Ru2Ni [I4/mmm] by DFT (PBEsol) (remark: doubtful) => electron-phonon coupling constant λ 0.521
Ni6Cu2C [Fm-3m], lattice parameters set to Ni6Zn2C values by DFT (PBEsol) => electron-phonon coupling constant λ 0.049, electrons' mean free path at 300 K 27.20 nm
Ti2MoAl [Fm-3m] by DFT (PBEsol) => electron-phonon coupling constant λ 0.429, electrons' mean free path at 300 K 3.555 nm
HfNbAl4 [F-43m] by r2SCAN meta-GGA => electron-phonon coupling constant λ 0.287, electrons' mean free path at 300 K 9.385 nm
SrIn2 [Imma] by DFT (PBEsol) => electron-phonon coupling constant λ 0.339, electrons' mean free path at 300 K 8.447 nm
vanadium monoselenide [Pnma] by DFT (PBEsol) => electron-phonon coupling constant λ 0.391, electrons' mean free path at 300 K 3.123 nm
SiSn [P3m1], biaxially strained by +2.4% in the (10-10) plane, cell otherwise fixed by DFT (PBEsol) (remark: doubtful) => electron-phonon coupling constant λ 0.292, electrons' mean free path at 300 K 9.218 nm
TiMoPtAl [Pmmm] by r2SCAN meta-GGA => electron-phonon coupling constant λ 0.714, electrons' mean free path at 300 K 2.861 nm
SrIn5 [F-43m] by DFT (PBEsol) (remark: doubtful) => electron-phonon coupling constant λ 1.801, electrons' mean free path at 300 K 2.493 nm
MoTa2VC2 [Pm] by r2SCAN meta-GGA => electron-phonon coupling constant λ 0.348, electrons' mean free path at 300 K 6.969 nm
Mg3Rh2Ir [Cmmm] by r2SCAN meta-GGA => electron-phonon coupling constant λ 0.221, electrons' mean free path at 300 K 14.63 nm
LaZnGaAl2 [Imm2] by r2SCAN meta-GGA => electron-phonon coupling constant λ 0.278, electrons' mean free path at 300 K 11.05 nm
La2ZnSi [Amm2], lattice parameters set to La2AlSi values by DFT (PBEsol) => electron-phonon coupling constant λ 0.384, electrons' mean free path at 300 K 3.638 nm
TaW2MoAs4 [Pmm2] by r2SCAN meta-GGA => electron-phonon coupling constant λ 0.328, electrons' mean free path at 300 K 6.081 nm
TiNiSi4 [P4/mmm], biaxially strained by -1.6% in the (100) plane by r2SCAN meta-GGA => electron-phonon coupling constant λ 0.238, electrons' mean free path at 300 K 11.03 nm
titanium arsenide [P63/mmc], uniaxially strained by +4.5% along [11-20] by DFT (PBEsol) => electron-phonon coupling constant λ 0.195, electrons' mean free path at 300 K 6.621 nm
YAu [Cmcm] by DFT (PBEsol) => electron-phonon coupling constant λ 0.355, electrons' mean free path at 300 K 6.388 nm
Nb3TiC4 [Cmmm] by r2SCAN meta-GGA => electron-phonon coupling constant λ 0.783, electrons' mean free path at 300 K 3.919 nm
HfAl7 [Fm-3m] by r2SCAN meta-GGA => electron-phonon coupling constant λ 0.591, electrons' mean free path at 300 K 7.254 nm
Ta3Mo5 [Fmmm] by r2SCAN meta-GGA => electron-phonon coupling constant λ 0.257, electrons' mean free path at 300 K 17.08 nm
MoWB [Cmcm], on the lattice of NbWB by r2SCAN meta-GGA => electron-phonon coupling constant λ 0.485, electrons' mean free path at 300 K 6.307 nm
TiNbSi2 [Immm], lattice parameters set to TiVSi2 values by DFT (PBEsol) (remark: doubtful) => electron-phonon coupling constant λ 0.601
HfPdIn [Cmcm] by r2SCAN meta-GGA => electron-phonon coupling constant λ 0.540, electrons' mean free path at 300 K 4.234 nm
L12 niobium trialuminide by r2SCAN meta-GGA => electron-phonon coupling constant λ 0.653, electrons' mean free path at 300 K 4.892 nm